DFT results

Crystal & Space group & System & Functional & Remark & Result \\
\hline
Si2N2O (disilicon dinitride oxide) & Cmc21, #36 & (Al_Si + O_N) complex, charge 0, atom: O with 2 Si at 1.72 to 1.73 Å and 1 Al at 1.88 Å, part of the defect & r2SCAN & - & QTAIM atomic charge of O in the ground state -1.68 e; change in O Bader charge relative to the perfect crystal -0.04 e \\
polar orthorhombic hafnium(IV) oxide & Pca21, #29 & (Si_Hf + V_O) complex, charge -3, spin 1/2, on the O site with 3 Hf at a mean 2.10 Å, about C1 symmetry, nucleus: Si with 2 O at 1.76 to 1.79 Å and 2 Hf at 2.59 to 2.83 Å, part of the defect and with the most spin & PBEsol on HSE06 geometries & the electron may be partly the host's own & local spin population from Voronoi analysis 0.249 electrons \\
the aqueous cleavage of the Si-N bond of Si(CH3)(OH)2-NHSiH3 (a cluster model of SiCN) by HF2⁻ with NH4⁺ & - & 3 further explicit waters, etchant at 1 mol/L, its parts already together, associative path & r2SCAN-D4/SMD//B3LYP-D4 & this method missed its lab check; ωB97M-V's Si-N barriers are far below those from measured etch rates & maximum Gibbs energy rise from the reactants or any minimum to a later transition state at 25 °C 54.0 kJ/mol; log10 of the per-bond transition state theory rate in s⁻¹ at 25 °C with 1 M preformed etchant complex 3.3 \\
amorphous In-Ga-O with In:Ga = 2:1 & - & O atom (bonded to 3 In and 1 Ga; 2.86 Å from the defect) at an O vacancy holding two H (charge +2; as one H on metal and a hydroxyl; the missing O was bonded to 2 In and 2 Ga; nearest metals Ga at 1.9 Å, In at 2.2 Å, In at 2.3 Å, Ga at 3.3 Å and Ga at 3.5 Å) & HSE06 on r2SCAN geometries & such values missed their lab check; a learned potential made the glass & ¹⁷O quadrupolar coupling constant C_Q -3.44 MHz \\
h-BN & P63/mmc & C on B's site next to Mg on B's site, at the measured lattice, charge -1, spin 1/2, about C1 symmetry, nucleus: B with 3 N at 1.40 to 1.49 Å, 2.46 Å from the atom with the most spin & PBEsol on HSE06 geometries & this charge is never the stable one & isotropic hyperfine parameter a for ¹¹B 4.73 MHz; dipolar hyperfine coupling T of ¹¹B (A∥ = a_iso + 2T) 6.40 MHz; boron-11 quadrupole coupling constant (QCC) 2.80 MHz; local spin population from Voronoi analysis 0.094 electrons \\
F on O's site in amorphous In-Ga-Zn oxide (In:Ga:Zn = 10:1:1) & - & mean over sites & r2SCAN & a learned potential made the glass; not checked against measurements; the sites that gave a value needn't be typical; some of the neutral vacancies are shallow in r2SCAN, and may ionise in a larger cell & Fermi level, counted upwards from the conduction band minimum, at which the ion takes two electrons and parts into a neutral O vacancy and a distant ion (charge +1) 0.99 eV \\
cation-deficient wurtzite ZnO with 4.17% of cation sites vacant to compensate In on 8.33% of cation sites & - & σ = 0, monodomain, single SQS configuration, Zn42In4O48 & r2SCAN+rVV10 & not checked against measurements & elastic constant C11 182 GPa; elastic constant C12 118 GPa; elastic constant C13 98 GPa; elastic constant C33 160 GPa; elastic constant C44 35 GPa \\
first transition state of HF-mediated Si-N bond cleavage in Si(NHSiH3)(NH2)2-NH2 (silicon nitride cluster) with HCl present, in water & - & 3 further explicit waters, etchant at 1 mol/L, its parts already together, associative path; at this point: Si-O forms & ωB97M-V/SMD//B3LYP-D4 & - & Si(central)–N(leaving) Wiberg index 0.57; IAO atomic charge at the Si centre 1.76 e; q_IAO(leaving N) -0.79 e; Wiberg bond order (WBO) of the forming silicon–oxygen bond 0.13 \\